DFT results

Rb8I5Br3 (space group R-3m) by r2SCAN+rVV10 -> electrons per atom (filled shells, Rb 4p) 6.0, band centre from the valence band top (filled shells, Rb 4p) -9.36 eV, electrons per atom (filled shells, I 5p) 5.7, band centre from the valence band top (filled shells, I 5p) -0.44 eV, electrons per atom (filled shells, Br 4p) 5.8, band centre from the valence band top (filled shells, Br 4p) -0.97 eV